Computed values

Rb$_2$TiP$_2$ (Ibam) by r2SCAN+rVV10 -> magnitude of the Ti quadrupole coupling constant 30.9 MHz, highest ν$_{NQR}$(Ti) 6.63 MHz, electric field gradient (EFG) V$_{zz}$ at phosphorus nuclei 3.98 ×10²¹ V/m², P-site field-gradient asymmetry parameter 0.26
Ba2MnScSe5 (Cmc21) by r2SCAN+rVV10 -> magnitude of the Sc quadrupole coupling constant 7.58 MHz, highest ν$_{NQR}$(Sc) 1.52 MHz
Cs$_2$HgZn$_2$Se$_4$ (C2/m) by r2SCAN+rVV10 -> magnitude of the Zn quadrupole coupling constant 7.22 MHz, highest ν$_{NQR}$(Zn) 1.92 MHz
SiTeS (P2$_1$/c) by r2SCAN+rVV10 -> magnitude of the S quadrupole coupling constant 21.7 MHz, highest ν$_{NQR}$(S) 11.7 MHz
KAmHP$_3$O$_{10}$ (P$\bar{1}$) by r²SCAN -> magnitude of the H quadrupole coupling constant 0.160 MHz, highest ν$_{NQR}$(H) 0.125 MHz
RbAg$_2$ICl$_6$ (P1) by r2SCAN+rVV10 -> magnitude of the I quadrupole coupling constant 2800 MHz, highest ν$_{NQR}$(I) 840 MHz
Pd9CuGa2 (P4/mmm) by r²SCAN -> magnitude of the Ga quadrupole coupling constant 1.74 MHz, highest ν$_{NQR}$(Ga) 0.870 MHz
Rb2AuTaTe4 (Fddd) by r2SCAN+rVV10 -> magnitude of the Ta quadrupole coupling constant 453 MHz, highest ν$_{NQR}$(Ta) 89.9 MHz, electric field gradient (EFG) V$_{zz}$ at tellurium nuclei 24.8 ×10²¹ V/m², Te-site field-gradient asymmetry parameter 0.35